DFT results

1. Ca3Zr3WN8 [R-3m]: r²SCAN in-plane (ab) electron effective mass 0.35 m_0, electron effective mass along c 0.49 m_0
2. K3Sc2RhO6 [C2/m]: r²SCAN effective mass mn* for electrons 12° away from [10−1] 2.6 m_0, electron effective mass along the b axis 7.2 m_0, effective mass mn* for electrons 3° away from [101] 13 m_0
3. C7H4Ag2O6S [P-1]: r2SCAN+rVV10 effective mass mn* for electrons 23° away from [11−1] 1.5 m_0, effective mass mn* for electrons 20° away from [1−11] 2.8 m_0, effective mass mn* for electrons 5° away from [011] 3.6 m_0
4. C8H16O5Sn [C2/c]: r2SCAN+rVV10 electron effective mass along the b axis 16 m_0